Within PBEsol, with HSE06's band energies, CaAs2O6 (#162) is found to have an acoustic-phonon resistivity share ρac/ρ for electrons (nearest 5%) of 5 %, an electron momentum relaxation time of 23 fs, an electron mobility along the highest-mobility axis (full matrix elements) of 99 cm²/(V s), a thermopower magnitude at an electron density of 10¹⁸ cm⁻³ from the same model of 350 μV/K, a conduction-band density-of-states mass from the HSE06 band structure of 0.47 mₑ and an in-plane (basal) mobility of electrons in a uniaxial crystal of 99 cm²/(V s).